According to r²SCAN with a full core hole, a random O atom in amorphous phase of In-Ga-Zn-O with 3:1:2 cation stoichiometry (in the absence of defects) (remark: such values missed their lab check; a learned potential made the glass) has a centroid of the O K-edge absorption (over 528 to 548 eV, with 1 eV broadening, calibrated to ZnO's measured peak, mean over 56 sites) of 538.45 eV, a centroid of the O K-edge absorption (over 528 to 548 eV, with 1 eV broadening, calibrated to ZnO's measured peak, lowest of 56 sites) of 538.07 eV, a centroid of the O K-edge absorption (over 528 to 548 eV, with 1 eV broadening, calibrated to ZnO's measured peak, highest of 56 sites) of 539.05 eV, a scatter (1σ) of the centroid of the O K-edge absorption (over 56 sites) of 0.22 eV, a centroid of the O K-edge absorption (over 528 to 548 eV, with 1 eV broadening, calibrated to ZnO's measured peak, mean over the 3 sites where it's bonded to 2 In and 1 Ga) of 538.35 eV and a centroid of the O K-edge absorption (over 528 to 548 eV, with 1 eV broadening, calibrated to ZnO's measured peak, mean over the 4 sites where it's bonded to 2 In, 1 Ga and 1 Zn) of 538.50 eV.